Computed values

Interstitial oxygen (O_i) in monoclinic Ti4GeSi3 (P2_1/m, #11) was studied in r2SCAN, where its binding energy of one added O atom equals 1.66 eV, its volume that one added O atom takes up equals 9.9 Å³ and its change of the cell's net moment with one O atom added equals 0.00 μB.

Within r2SCAN+U+rVV10, tetragonal Ta2VO6 (P4_2/mnm, #136) is found to have a shear modulus of 91 GPa and a Young's modulus of 240 GPa.

TiV2C2 (Immm) was studied in r2SCAN, where its density equals 5.22 g/cm³, its energy above competing phases equals 13 meV/atom, its cohesive energy equals 6.58 eV/atom and its states at Fermi level equals 0.36 per eV per atom.

orthorhombic NbNiB2 (Pnma, #62) was studied in r2SCAN, where its bulk modulus equals 286 GPa.

Within RPBE, orthorhombic LaCuGe2 (Cmcm, #63) (compare: elements) is found to have a volume in RPBE of 21.03 Å³ per atom and a formation energy in RPBE of -0.604 eV per atom.

hexagonal vanadium disilicide was studied in r2SCAN (remark: the magnetic order is undecided), where its magnetic moment equals 0.1 μB/atom.

Within r2SCAN+rVV10, the (001) surface of stannite-type CZGeS (remark: may be polar) is found to have a surface energy of 1.5 J/m2.

Within r2SCAN+rVV10, Li2TeS3 (P21/c) is found to have a shear modulus of 22 GPa and a Young's modulus of 52 GPa.